{"compound": "CaO4Zn3", "space_group": "Cm, No. 8", "method": "r2SCAN", "hole effective mass along the b axis [m_0]": 1.9, "hole effective mass along [10−1] [m_0]": 3.3, "effective mass of holes at 20° to the ab-plane normal [m_0]": 8.1}
{"compound": "N8PuRe2Sr3", "space_group": "P-3m1, No. 164", "method": "r2SCAN", "hole effective mass in the ab plane [m_0]": 3.2, "hole effective mass along the c axis [m_0]": 2.6}
{"compound": "Ca2FrO10Ta3", "space_group": "P4/mmm, No. 123", "method": "r2SCAN", "hole effective mass in the ab plane [m_0]": 2.2, "hole effective mass along the c axis [m_0]": 14}
{"compound": "Nd3NpS8Tl3", "space_group": "R-3m, No. 166", "method": "r²SCAN+rVV10", "hole effective mass in the ab plane [m_0]": 0.63, "hole effective mass along the c axis [m_0]": 0.26}
{"compound": "AgRbSe3Zr", "space_group": "P21/m, No. 11", "method": "r²SCAN+rVV10", "hole effective mass along the b axis [m_0]": 0.33, "hole effective mass along [101] [m_0]": 1.1, "effective hole mass 8° away from the [10−1] direction [m_0]": 15}
{"compound": "TaH6C2O2Br3", "space_group": "P-1, No. 2", "method": "r²SCAN+rVV10", "hole eff. mass (4° from c) [m_0]": 4.7, "hole effective mass at 6 degrees from the crystallographic a direction [m_0]": 10, "hole effective mass mh* at 3° from the b* axis [m_0]": 48}
{"compound": "Br6InK3Rb2", "space_group": "C2/m, No. 12", "method": "r²SCAN+rVV10", "effective hole mass 22° away from the [10−1] direction [m_0]": 3.2, "effective hole mass 20° away from the [101] direction [m_0]": 5.6, "hole effective mass along the b axis [m_0]": 7.2}
{"compound": "AuCuNb2S4", "space_group": "P-3m1, No. 164", "method": "r2SCAN", "hole effective mass in the ab plane [m_0]": 0.44, "hole effective mass along the c axis [m_0]": 16}
{"compound": "Rb2Cu2GeCl6", "space_group": "C2/m", "method": "r²SCAN+rVV10", "effective hole mass 13° away from the [10−1] direction [m_0]": 2.0, "hole effective mass along the b axis [m_0]": 2.0, "effective hole mass 20° away from the [101] direction [m_0]": 5.2}
{"compound": "CdSn2Cl6", "space_group": "C2/m", "method": "r²SCAN+rVV10", "hole effective mass along the b axis [m_0]": 1.9, "effective hole mass 18° away from the [10−1] direction [m_0]": 2.0, "effective hole mass 3° away from the [101] direction [m_0]": 6.1}
{"compound": "Br6NaScV", "space_group": "P-31c, No. 163", "method": "r²SCAN+U+rVV10", "hole effective mass in the ab plane [m_0]": 11, "hole effective mass along the c axis [m_0]": 6.4}
{"compound": "IMg2NaO6", "space_group": "Pnnm, No. 58", "method": "r2SCAN", "hole effective mass along the c axis [m_0]": 1.8, "hole effective mass along the b axis [m_0]": 2.7, "hole effective mass along a [m_0]": 8.4}